Computed values

3C-SiC (No. 216), P(Si)–V(C) center, 3C polytype, charge 0, spin 1/2, about Cs symmetry, nucleus: Si with 3 C at 1.88 to 1.98 Å, 3.03 Å from the atom with the most spin, mean of 2 alike by hybrid DFT (HSE06) (remark: the isotropic part lacks core polarization) → ²⁹Si principal hyperfine coupling constant (smallest in magnitude) -15.0 MHz, middle principal silicon-29 HFC value by magnitude -20.2 MHz, ²⁹Si A-tensor eigenvalue of greatest magnitude -37.8 MHz
diamond cubic Si (Fd-3m), Au on Si's site next to Ge on Si's site, charge +1, spin 1, about Cs symmetry, nucleus: Si with 4 Si at 2.35 to 2.36 Å, 5.87 Å from the atom with the most spin by hybrid DFT (HSE06) (remark: the ground state is unsure; the isotropic part lacks core polarization) → ²⁹Si principal hyperfine coupling constant (smallest in magnitude) -4.80 MHz, middle principal silicon-29 HFC value by magnitude -5.04 MHz, ²⁹Si A-tensor eigenvalue of greatest magnitude -10.6 MHz